Simulation summary

## gas-phase formation of Rh(C2H5)Cl2 and Zn(C2H5)Cl from RhCl3 and Zn(C2H5)2 via ligand exchange
ωB97X-D3(BJ) results
Zn–Cl internuclear separation for the new bond in the second-listed product: 2.11 angstrom
Mayer bond order of the new Zn-Cl bond in the second product: 1.02
Hirshfeld charge of the zinc atom in the second product: 0.50 e

## gas-phase abstraction from ZnCl2 by SiH3 to form ZnCl and SiH3Cl
ωB97X-D3(BJ) results
d(Zn-Cl) for the reacting bond of reactant 1: 2.08 angstrom
MBO of the reacting Zn–Cl bond in reactant 1: 1.10
Hirshfeld stockholder charge of the first reactant's zinc atom: 0.56 e

## gaseous ZnCl(OCH2CF3)⁻, doublet, anion of: chloro(2,2,2-trifluoroethoxo)zinc
ωB97X-D3(BJ) results
distance between the zinc and chlorine atoms: 2.292 angstrom
distance between the zinc and oxygen atoms: 1.916 angstrom
∠Cl–Zn–O: 112 degrees

## transition state for the gas-phase ligand-exchange reaction WCl5 + Zn(C2H5)2 → W(C2H5)Cl4 + Zn(C2H5)Cl, doublet reaction channel
ωB97X-D3(BJ) results
forming Zn–Cl bond length: 2.92 angstrom
MBO of the forming Zn–Cl bond: 0.09